Calculated properties

Q: What does r2SCAN give for near-interface C_O plus H in an a-Al2O3/a-InGaZn4O7 stack (0.3 angstroms inside the Al2O3 (amorphous) from interface 1) (remark: one site in one model; a metastable level in HSE06; the passivant doesn't stay bonded at the defect; includes a wider rearrangement of the stack; an unsure charge correction; the same calculation in HSE06 missed its lab check)?
A: The transition level above valence band of amorphous InGaZn4O7 (+6/+5) is 1.00 eV.

Q: What does ωB97M-V//ωB97X-D3(BJ) give for the gas-phase protolysis BBr2Cl + HCl → BBrCl2 + HBr?
A: The Eckart tunneling factor at the highest transition state (100 °C) is 1.8, the Eckart tunneling factor at the highest transition state (200 °C) is 1.4, the Eckart tunneling factor at the highest transition state (300 °C) is 1.3 and the Eckart tunneling factor at the highest transition state (400 °C) is 1.2.

Q: What does r2SCAN ΔSCF on r2SCAN+rVV10 geometries give for a surface Pt atom (bonded to 9 Pt, and to Si of the adsorbate; 0.1 Å above the adsorbate-free surface's top heavy atom) beside reacted Si2H6 (split into 2 × SiH (on Pt) and 4 × H (on Pt)) on bare Pt(111) (coverage 0.94 per nm²) (remark: its lab check passed, but had no case like this; other products may be lower)?
A: The core-level Pt 4f7/2 binding energy (from the Fermi level, calibrated to one measured line) is 71.50 eV, the core-level Pt 4f7/2 binding-energy shift (relative to the substrate's own line) is 0.43 eV, the initial-state part of the Pt 4f7/2 shift (relative to the substrate's own line) is 0.03 eV and the final-state (screening) part of the Pt 4f7/2 shift (relative to the substrate's own line) is 0.40 eV.

Q: What does r2SCAN+rVV10 give for the etch step *NH + HI(g) → I (held as an anion, near the surface but with no covalent bond to it) + *NH-H (HI splitting its H-I bond) on AlN(10-10) surface with one NH2 on every surface Al atom and one H on every surface N atom (cell area 0.93 nm²)?
A: The calculated gap of the thin slab with its surface states (before the step) is 4.14 eV.

Q: What does r2SCAN molecular dynamics give for the recoil ejection of Zr from the surface of reconstructed bare monoclinic ZrO2(001) (kick along the outward normal to the Zr atom, which has 5 Zr-O bonds to the surface and lies 0.92 Å below the highest atom, 1.07 nm² cell at 0 K, one trajectory after a recoil of 12.57 eV, the departing fragment being the kicked atoms with any ligands that hung on them, less any that have broken away) (remark: may be off, as the trajectory didn't conserve energy well)?
A: The rise of the departing fragment (at 10.17 fs) is 0.51 Å, the rise of the departing fragment (at 22.06 fs) is 1.04 Å, the rise of the departing fragment (at 35.79 fs) is 1.58 Å, the rise of the departing fragment (at 48.92 fs) is 2.02 Å, the rise of the departing fragment (at 66.3 fs) is 2.55 Å and the rise of the departing fragment (at 86.32 fs) is 3.01 Å.

Task: estimate the LDA + Kubo-Greenwood on PBEsol geometries result for random substitution of aluminum by rhenium in ScAl3 [Pm-3m] (mean over directions with stationary atoms, defect-to-lattice-site ratio 12.0:100, or 16% of the aluminum positions).
Answer: residual resistivity 157 μΩ cm and residual resistivity per defect concentration 13 μΩ cm per % of sites

Task: estimate the LDA on r2SCAN+rVV10 geometries result for a freestanding HfO2 membrane with (001) faces and 6 cation layers, derived from the polar oIII polymorph (Pca2_1) (polar direction c, strained -3% along both in-plane directions, compensating ions added per 25 Å² cell: 1 OH⁻ on the positive side, 1 H⁺ on the negative side) (remark: not checked against measurements; rough, as the bare film leaves this phase).
Answer: energy change from the bare film (per pair of charges put on the faces, taking up H2O, negative if favorable) -1.246 eV

Task: estimate the PBE0-D3(BJ)//ωB97X-D3(BJ) result for the gas-phase dissociation Cr(CO)4(CNMe) → Cr(CO)4 + CNMe (CNMe: methyl isocyanide) (remark: not checked against measurements).
Answer: bond dissociation energy at 0 K 1.96 eV

Q: What does r2SCAN + Boltzmann transport give for InPd2 [Pnma] (remark: this method missed its lab check)?
A: The phonon-limited resistivity at 673 K (along a) is 52.0 μΩ cm, the phonon-limited resistivity at 673 K (along b) is 22.5 μΩ cm, the phonon-limited resistivity at 673 K (along c) is 16.6 μΩ cm and the phonon-limited resistivity at 673 K (averaged over directions) is 24.2 μΩ cm.

Q: What does RPBE on rescaled r2SCAN geometries give for brittle cleavage on a (0001) plane containing an interstitial hydrogen layer in Ru [P63/mmc] (H coverage 5.26 atoms nm⁻² or 1 per 3 primitive 1×1 cells, no net cell charge, cleavage through a 2.13 Å interlayer gap) (remark: not checked against measurements)?
A: The relaxed work of separation (both faces together) is 4.07 J/m².

Q: What does r2SCAN+rVV10 give for the etch step *InCl + HCl(g) → *InCl-Cl + H (on 1 O) (HCl splitting its H-Cl bond; once the site has reacted with 1 HCl) on pristine bixbyite In2O3(111) (cell area 1.78 nm²)?
A: The highest occupied level of the slab (before the step, relative to vacuum) is -6.49 eV and the lowest unoccupied level of the slab (before the step, relative to vacuum) is -5.08 eV.

Task: estimate the ωB97M-V//r2SCAN+rVV10 result for the ligand transfer F* + AlCl(CH3)2 → CH3* + AlFCl(CH3), which hands CH3 to a top Zr atom (originally bonded to 6 F; already with 2 CH3 in place of as many F) on (100) surface of β-ZrF4 (1.54 nm² supercell) (remark: r2SCAN+rVV10 missed its lab check on barriers; a higher saddle may lie on the way; a lower path may exist; the barrier may be largely the molecule's release from another site; the saddle may be that of another motion).
Answer: transition-state energy (relative to the separated reactants) 0.68 eV